compound	symmetry	case	method	lattice thermal conductivity along c at 300 K by the Boltzmann equation in r2SCAN [W/(m K)]
GaGe2SbTe6	R3	temperature: 300	r2SCAN+rVV10	0.67